Simulation summary

## Zn2SSe (space group F-43m)
DFT-PBE results
energy relative to the R3m order: -0.008 meV/atom